| Compound | Symmetry | Theory | Remark | Result |
|---|---|---|---|---|
| BaCoIn3 | No. 221 | r²SCAN | - | elastic constant C11 133 GPa; elastic constant C12 14.7 GPa; elastic constant C44 23.7 GPa |
| CaLa3Pd8 | No. 160 | r²SCAN | - | R at λ = 450 nm 51 %; R at λ = 550 nm 49 %; R at λ = 633 nm 55 %; R at λ = 650 nm 55 % |
| Cs2TiI4 | No. 69 | HSE | - | theoretical E_g 2.54 eV |
| Nb4AuAl | No. 65 | r²SCAN | - | interband contribution to ε_2 at 3 eV 19; interband contribution to ε_2 at 5 eV 13 |
| CsCl-type HfRh | - | r²SCAN | - | d_NN(Hf–Rh) 2.82 Å |
| TiPd8Ge2 | C2/m | r²SCAN | - | R at λ = 450 nm 59 %; R at λ = 550 nm 63 %; R at λ = 633 nm 62 %; R at λ = 650 nm 61 % |
| Rb2U3O8(IO3)4 | No. 2 | r²SCAN | - | bulk modulus B_0 22 GPa |
| C8H6FKO3 | P21/c | r2SCAN+rVV10 shifted to the HSE06 gap | - | direct absorption onset at α = 1 μm⁻¹ 4.68 eV; theoretical onset energy in excess of the band gap E_g 0.06 eV; direct absorption onset at α = 10 μm⁻¹ 4.80 eV; α_dir(589 nm) 0.00 per μm; ideal solar cell efficiency for a 0.5 μm thick absorber with direct absorption only 0.0 % |
| Cu2InAlTe4 | No. 82 | r2SCAN+rVV10 shifted to the HSE06 gap | - | refractive index in the long-wavelength limit 3.00; clamped-ion dielectric permittivity ε(∞) 9.01; index of refraction at 589 nm 3.62; static electronic birefringence 0.039; birefringence (λ = 589 nm) 0.005; direct absorption onset at α = 1 μm⁻¹ 1.58 eV |
| RbNpWO6 | No. 74 | r2SCAN+U | - | W 5d orbital occupancy per atom 2.9; DOS-weighted average of E − E_VBM over occupied W 5d states -5.09 eV; O 2p orbital occupancy per atom 4.7; DOS-weighted average of E − E_VBM over occupied O 2p states -3.13 eV |
| Ac6UO12 | No. 148 | r²SCAN | - | Ac-site V_zz -37.4 ×10²¹ V/m²; electric field gradient asymmetry η at the actinium nucleus 0.69; U-site V_zz 54.5 ×10²¹ V/m²; electric field gradient asymmetry η at the uranium nucleus 0.00 |
| YO (yttrium(II) oxide) | No. 166 | r²SCAN | - | absorption cross section per unit volume of a small sphere in water from 400 to 700 nm 40 μm²/μm³; absorption cross section per unit volume of a small sphere in water from 700 to 1350 nm 8.3 μm²/μm³ |
| MoO3 (molybdic oxide) | No. 161 | r²SCAN | - | mean Bader atomic volume of molybdenum 9.0 Å³; mean Bader atomic volume of oxygen 14.7 Å³ |
| V4CuAuC2 | No. 187 | r²SCAN | - | ⟨q_Bader⟩(V) 1.28 e; ⟨q_Bader⟩(Cu) -0.66 e; ⟨q_Bader⟩(Au) -0.84 e; ⟨q_Bader⟩(C) -1.82 e |
| Nb2Pd8In | No. 12 | r²SCAN | - | real relative permittivity (n² − k²) at 633 nm 0.67; imaginary dielectric function ε_2(633 nm) 26 |
| YSc4In15 | P4/mmm | r²SCAN | metallic, and in good metals electrons carry most of the heat | B/G 2.52; longitudinal sound velocity 3.68 km/s; S-wave velocity V_S 1.88 km/s; Debye sound velocity v_D 2.10 km/s; θ_Debye 220 K; minimal lattice thermal conductivity (k_min) 0.51 W m⁻¹ K⁻¹ |